Simulation summary

We ran PET-OMat-S+D3(BJ) (machine-learned potential) on Cd3ZnSTeSe2 in Amm2 and found that its formation energy is -0.49 eV/atom.

We ran DFT-PBEsol on tin-site hafnium in tetragonal MgCu$_{2}$SnTe$_{4}$ in I$\bar{4}$2m (sublattice concentration 1/4) and found that its substitution energy is -0.61 eV.

When selenium-site sulfur in tetragonal Zr$_{2}$Si$_{2}$TeSe in P4mm (S doping level: 12.5%) is calculated with DFT-HSE06, the density of states within about 0.4 eV of the Fermi level is 0.133 states/eV per atom.

We ran DFT-r2SCAN on Pt substituting for Au (5-fold site) in La2IrAu3Ga4 in C222 (1 in 9) and found that its density of states within about 0.4 eV of the Fermi level is 0.525 states/eV per atom.

When the (100) surface of TiV2N in P4/nmm (6.0 Å film) is calculated with DFT-HSE06, the theoretical band gap is 0.00 eV.

We ran PET-MAD-S 1.6 (machine-learned potential) on Pt3Te2 in R32 and found that its bulk modulus is 116 GPa.

When a slab cut parallel to the (111) plane of Cs$_{2}$MnBr$_{6}$ (~12 Å thick, indexed on the ordered crystal's axes, outermost Cs replaced by K) is calculated with DFT-HSE06, the net magnetic moment is 0.33 μB/atom.

When cubic TiRuRhAl in F$\bar{4}$3m is calculated with DFT-PBEsol, the lowest optical phonon at the zone centre (negative if imaginary) is 235.9 cm⁻¹.

We ran DFT-HSE06 on a neutral indium interstitial in rhombohedral In$_{7}$AlAs$_{8}$ in R3m (48-site supercell) and found that its theoretical gap between filled and empty levels is 0.000 eV.

We ran DFT-HSE06 on a neutral zinc antisite on the cadmium site (site 1 of 2) in trigonal Mg$_{3}$Cd$_{2}$Zn$_{3}$O$_{8}$ in P3m1 (64-site supercell) and found that its theoretical widest gap near the Fermi level is 2.219 eV and its theoretical gap between filled and empty levels is 2.219 eV.

We ran HSEsol+SOC on Sr3LiAu2Sn3 in R32 and found that its theoretical band gap is 0.00 eV.

When orthorhombic SrBiCuS$_{3}$ in Cmcm is calculated with DD-RSH-CAM, the median energy of the optical transitions is 5.847 eV.

We ran DFT-HSE06 on the tetragonal Ti$_{2}$Ta$_{2}$NbRu$_{5}$(101) surface in P4/mmm (film 12.0 angstroms in thickness) and found that its work function is 3.62 eV.

When the tetragonal Au$_{4}$Cu(110) surface in I4/mmm (film 8.1 angstroms in thickness) is calculated with DFT-PBEsol, the work function is 5.11 eV.

When MgScZr in P4/nmm is calculated with DFT-PBEsol, the lowest optical phonon at the zone centre (negative if imaginary) is 72.37 cm⁻¹.

We ran HSEsol on the tetragonal Ta$_{2}$Ni$_{3}$(100) surface in P4/nmm (film 4.7 angstroms in thickness) and found that its work function is 4.31 eV.

We ran DFT-r2SCAN on monoclinic Cs$_{2}$LiAgTiTe$_{4}$ in P2 (remark: doubtful: it includes the strain energy of another functional's geometry) and found that its energy of mixing from Cs2Li2TiTe4 and Cs2Ag2TiTe4 in the C222 structure is 1.468 meV/atom.

When the (110) surface of TaCuZn2 in P4mm (4.0 Å film) is calculated with DFT-r2SCAN, the surface energy is 1.72 J/m2.

When tetragonal Ti$_{6}$O$_{2}$N in P4$_{2}$/mnm is calculated with DFT-HSE06, the formation energy is -1.71 eV/atom.

We ran optB88-vdW on the rhombohedral MgLaPd$_{2}$(11$\bar{2}$0) surface in R$\bar{3}$m (film 9.0 angstroms in thickness) (remark: doubtful: it includes the strain energy of another functional's geometry) and found that its surface energy is 1.27 J/m2.

We ran HISS+SOC on the monoclinic Bi$_{2}$InS$_{4}$I(010) surface in C2/m (film 3.9 angstroms in thickness) and found that its theoretical smallest direct gap is 2.776 eV.

When a neutral tungsten antisite on the molybdenum site in trigonal WMoCrC$_{3}$ in P3m1 (supercell size: 24 atoms, reference: pure elements) is calculated with DFT-PBEsol, the formation energy is -0.03 eV.

When K4IBrCl2F4 in Amm2 is calculated with r2SCAN-L, the mean electron effective mass is 1.56 m_e.

When a 2D sheet of rhombohedral Bi$_{3}$S$_{4}$ in R$\bar{3}$m (1-layer slab) is calculated with HSE06+D3(BJ), the density of states within about 0.2 eV of the Fermi level is 0.278 states/eV per atom.

When the hexagonal Sr$_{2}$Mg$_{6}$Sn$_{3}$(10$\bar{1}$0) surface in P$\bar{6}$2m (film 14.9 angstroms in thickness) is calculated with r2SCAN+rVV10, the density of states within about 0.2 eV of the Fermi level is 0.283 states/eV per atom.

We ran HSE06+D3(BJ) on rhombohedral HfZrVSe$_{6}$ in R3 (remark: doubtful: the cells may be in different spin or electronic states, so their differences needn't come from the stated change) and found that its largest spin moment on one atom is 1.194 μB.

We ran DFT-HSE06 on orthorhombic SrMgGe$_{3}$ in Cmcm (remark: doubtful: it includes the strain energy of another functional's geometry) and found that its formation energy is -0.29 eV/atom.

When a neutral aluminum antisite on the copper site in triclinic Pt$_{4}$Cu$_{2}$Al$_{9}$ in P$\bar{1}$ (supercell size: 30 atoms, reference: pure elements) is calculated with DFT-r2SCAN, the formation energy is 1.27 eV.

When Cu3AsS2Se2 in Fmm2 is calculated with DFT-PBEsol, the density of states within about 0.4 eV of the Fermi level is 0.364 states/eV per atom.

When trigonal ZrRuI$_{6}$ in P31m is calculated with DD-r2SCANH, the theoretical widest gap near the Fermi level is 2.708 eV and the theoretical gap between filled and empty levels is 2.708 eV.

When the (110) surface of Hf3TiPd2 in P4mm (6.8 Å film) is calculated with DFT-r2SCAN, the density of states within about 0.2 eV of the Fermi level is 0.940 states/eV per atom.

When the rhombohedral BaBiO$_{3}$(11$\bar{2}$0) surface in R$\bar{3}$ (film 9.3 angstroms in thickness) is calculated with HSEsol, the electron affinity is 4.08 eV.